First-principles data

crystal & space group & theory & remark & result \\
\hline
ordered Mg₀.₇₅Zn₀.₂₅Se & I4̄2m & DFT-r2SCAN & - & calculated bandgap energy 2.92 eV \\
Zr₅Sn₃N(213̄2) & P6₃/mcm & DFT-r2SCAN & - & WF 3.64 eV \\
thallium bismuth selenide (TlBiSe₂) & R3̄m & DFT-r2SCAN & - & shear modulus μ 22 GPa; elastic modulus 55 GPa \\
Zr₅Pb₃Sn & P6₃/mcm & DFT-r2SCAN & - & shear modulus μ 62 GPa; elastic modulus 156 GPa \\
Ta₅Ge₂As(112) & I4/mcm & DFT-r2SCAN & - & surface energy σ 1.62 J m⁻² \\
Rb2LiYF6 & Fm-3m & DFT-r2SCAN & - & shear modulus μ 20 GPa; elastic modulus 52 GPa \\
Y2AlTe & R-3m & DFT-r2SCAN & - & shear modulus μ 30 GPa; elastic modulus 77 GPa \\
Mn₁₆MoSi₁₅O₄₈ & P1 & r2SCAN+U & - & compression modulus 95 GPa \\
Zn₂InGaO₅(112̄0) & R3m & DFT-r2SCAN & - & adsorption energy of CO at a cation site -0.48 eV \\
Ag8Cd4Ge3NbTe12Se4 & Cm & r2SCAN+rVV10 & - & volumetric mass density 5.94 g/cm^3; energy relative to the most stable decomposition products 80 meV/atom; cohesion energy 3.02 eV atom⁻¹ \\
SrGeSe₂ & Pmc2₁ & DFT-HSE06 & - & cell volume per atom 26.2 Å3/atom \\
YPd2Al3 & P6/mmm & DFT-r2SCAN & - & calculated bandgap energy 0.00 eV \\
PrIr₂Sb₂ & P4/nmm & DFT-r2SCAN & - & volumetric mass density 11.84 g/cm^3; energy relative to the most stable decomposition products 30 meV/atom; total DOS at the Fermi energy 0.53 per eV per atom \\
Bi₅Fe₂O₁₂(001) & C2/m & DFT-r2SCAN & - & surface energy σ 0.36 J m⁻² \\
Fe₃NiAs₄ & Pm & r2SCAN+rVV10 & - & net magnetic moment μ 0.23 μB/atom \\
Zr₄FeCo(110) & I422 & RPBE & on (110), N next to Zr, H to Fe and Zr & RPBE activation energy for NH₃ dissociation from the gas phase 0.07 eV; RPBE energy barrier for NH₃ dissociation from the molecularly adsorbed state 0.79 eV; RPBE transition-state energy for NH₃ dissociation 0.066 eV; RPBE energy of NH₃ fragments coadsorbed on neighboring sites -1.66 eV \\